DFT results

Calculations on La<sub>3</sub>Co<sub>3</sub>Sb (lanthanum cobalt antimonide) [No. 176] with GGA-PBEsol yield a net moment of 0.29 μB/atom. With r2SCAN+D3(BJ), we obtain for a free-standing 2D crystal of AgBSe<sub>2</sub> [No. 2] (1 ML) a mean electron mass of 0.54 m_e. With rVV10, we obtain for S<sub>4</sub>TeZr [No. 10] (remark: doubtful) a hole mass (harmonic mean over directions) of 0.215 m_e. Calculations on BrClHTl [No. 8] with HSE yield a computed widest gap near the Fermi level of 4.404 eV and a computed gap between filled and empty levels of 4.404 eV. Calculations on the Bi<sub>Sb</sub> defect in MgCuSb (magnesium copper antimonide) [No. 36] (1 out of 8) with r2SCAN+SOC yield a density of states within about 0.4 eV of the Fermi level of 0.126 states/eV per atom. Calculations on the Sb<sub>Sn</sub> defect (site 1 of 4) in Ba<sub>2</sub>Ga<sub>3</sub>Sn<sub>5</sub> intermetallic [No. 21] (1 out of 15) with GGA-PBEsol yield a lattice constant a of 7.379 Å, a lattice constant b of 7.319 Å, a lattice constant c of 10.36 Å, a mean distance from the doped site to its 4 nearest neighbours of 2.832 Å and a change in volume per atom of 0.172 %. With r2SCAN+SOC, we obtain for Cl substituting for P in TiPt5P [P4/mmm] (1 in 4) a density of states within about 0.4 eV of the Fermi level of 0.471 states/eV per atom. Calculations on the Cd<sub>Mn</sub> defect in θ-manganese mononitride (1 out of 16) with MACE-MPA-0 (machine-learned potential) yield a substitution energy of 2.69 eV.